## amorphous InGaZnO4 (cooled at 3 K/ps), O atom (of a hydroxyl; neighbours In at 2.19 Å (which has 6 O), In at 2.21 Å (6 O), In at 2.26 Å (6 O); H at 1.021 Å; 1.02 Å from the defect) at interstitial H (charge +1; as a hydroxyl; nearest metals Ga at 2.5 Å, Ga at 2.6 Å, In at 2.6 Å, In at 2.7 Å and In at 2.7 Å), 1 eV broadening, energy scale calibrated to ZnO's measured peak
r²SCAN with half a core hole results
remark: not checked against measurements; a learned potential made the glass
absolute height of the 1st of 4 peaks in the oxygen K-edge absorption spectrum: 0.68 Mb
peak absorption cross section at the oxygen K edge (2nd peak out of 4): 1.07 Mb
σ_abs at the 3rd of 4 O K-edge peaks: 1.43 Mb
σ_peak (O K-edge, peak 4 of 4): 0.46 Mb